VCo3Ga2 (P4/mmm), (101) surface, 10.4 Å film | DFT-LDA (remark: doubtful: it includes the strain energy of another functional's geometry) | E$_{surf}$: 2.61 J m-2
ε-Ni$_{3}$N, (11-20) slab, 9.1 Å thick film | GAM (remark: doubtful: it includes the strain energy of another functional's geometry) | E$_{surf}$: 1.58 J m-2
MgBiS2Br (C2/m), (100) surface, 18.9 Å film | GGA-PBEsol | E$_{surf}$: 0.44 J m-2
Sc6Ru5Co (Immm), (001) surface, 20.0 Å film | r2SCAN meta-GGA | E$_{surf}$: 2.05 J m-2
monoclinic MgV$_{2}$O$_{6}$ (No. 15), (001) slab, 5.4 Å thick film | r2SCAN meta-GGA | E$_{surf}$: 0.81 J m-2
InAuZrTe3 (P21/m), (010) surface, 8.1 Å film | GGA-PBEsol | E$_{surf}$: 0.43 J m-2
Zr2Ti3Ge4 (P21/c), (010) surface, 3.4 Å film | GGA-PBEsol | E$_{surf}$: 2.28 J m-2
PtPd4Cu4 (I4/mmm), (001) surface, 3.7 Å film | PET-OMAD-S (machine-learned potential) | E$_{surf}$: 1.81 J m-2
tetragonal LaPd$_{2}$Sb$_{2}$ (No. 129), (100) slab, 7.0 Å thick film | MACE-MPA-0 (machine-learned potential) | E$_{surf}$: 0.75 J m-2
trigonal Mg$_{2}$Ti$_{4}$CN (No. 164), (11-20) slab, 7.6 Å thick film | r2SCAN meta-GGA | E$_{surf}$: 2.08 J m-2
orthorhombic LaPdIn$_{2}$ (No. 63), (001) slab, 7.5 Å thick film | r2SCAN meta-GGA | E$_{surf}$: 1.10 J m-2
tetragonal SrSnS$_{2}$F (No. 129), (100) slab, 5.8 Å thick film | r2SCAN+SOC | E$_{surf}$: 0.61 J m-2
Cd3Hg2SeTe4 (R3m), (11-20) surface, 9.1 Å film | GGA-PBEsol | E$_{surf}$: 0.22 J m-2
tetragonal Ba$_{5}$Ga (No. 123), (110) slab, 8.8 Å thick film | HSE06 hybrid DFT (remark: doubtful: it includes the strain energy of another functional's geometry) | E$_{surf}$: 0.32 J m-2
orthorhombic La$_{3}$ScO$_{6}$ (No. 38), (010) slab, 9.3 Å thick film | HSE12s+SOC (remark: doubtful: it includes the strain energy of another functional's geometry) | E$_{surf}$: 1.52 J m-2
Hf3ZrC4 (P4/mmm), (110) surface, 4.6 Å film | r2SCAN+rVV10+SOC (remark: doubtful: it includes the strain energy of another functional's geometry) | E$_{surf}$: 2.17 J m-2
tetragonal Hf$_{5}$Te$_{4}$ (No. 87), (110) slab, 7.5 Å thick film | HSE03 (remark: doubtful: it includes the strain energy of another functional's geometry) | E$_{surf}$: 0.52 J m-2
Pd5Au (C2/m), (100) surface, 4.5 Å film | GGA-PBEsol | E$_{surf}$: 1.58 J m-2
CeSb (Fm-3m), (001) surface, 15.7 Å film | r2SCAN meta-GGA | E$_{surf}$: 0.57 J m-2
antifluorite Mg$_{2}$Ge (No. 225), (111) slab, 3.7 Å thick film | PBEsol+D3(BJ) (remark: doubtful: it includes the strain energy of another functional's geometry) | E$_{surf}$: 0.93 J m-2
PrCrO4 (I41/amd), (110) surface, 5.1 Å film | PBEsol+SOC | E$_{surf}$: 0.66 J m-2
rhombohedral HgZn$_{2}$S$_{2}$Se (No. 160), (11-20) slab, 3.9 Å thick film | MACE-MPA-0 (machine-learned potential) | E$_{surf}$: 0.13 J m-2
orthorhombic NbRhAs$_{2}$ (No. 62), (001) slab, 12.7 Å thick film | HSE06 hybrid DFT (remark: doubtful: it includes the strain energy of another functional's geometry) | E$_{surf}$: 2.03 J m-2
tetragonal PbTe$_{3}$ (No. 129), (100) slab, 11.2 Å thick film | HSE12 (remark: doubtful: it includes the strain energy of another functional's geometry) | E$_{surf}$: 0.17 J m-2
Fe4Rh5Cu (P4/mmm), (101) surface, 8.8 Å film | HISS (remark: doubtful: it includes the strain energy of another functional's geometry) | E$_{surf}$: 2.34 J m-2
hexagonal TiPo (No. 194), (10-10) slab, 12.9 Å thick film | r2SCAN+SOC (remark: doubtful: it includes the strain energy of another functional's geometry) | E$_{surf}$: -0.11 J m-2
tetragonal TiV$_{2}$Cr (No. 123), (110) slab, 8.3 Å thick film | r2SCAN+rVV10 | E$_{surf}$: 2.59 J m-2
tetragonal Zr$_{4}$CoPt (No. 97), (100) slab, 6.5 Å thick film | DFT-LDA (remark: doubtful: it includes the strain energy of another functional's geometry) | E$_{surf}$: 2.26 J m-2
rhombohedral TiPd$_{4}$Al$_{3}$ (No. 166), (11-20) slab, 10.9 Å thick film | r2SCAN+SOC (remark: doubtful: it includes the strain energy of another functional's geometry) | E$_{surf}$: 1.43 J m-2
Ti2Al (P63/mmc), (10-10) surface, 11.7 Å film | MEAM (force field) | E$_{surf}$: 1.77 J m-2
monoclinic Ba$_{3}$In$_{2}$As$_{4}$ (No. 12), (010) slab, 8.8 Å thick film | HSE06 hybrid DFT | E$_{surf}$: 0.58 J m-2
AuSnAs (P3m1), (11-20) surface, 9.8 Å film | BEEF-vdW (remark: doubtful: it includes the strain energy of another functional's geometry) | E$_{surf}$: 0.50 J m-2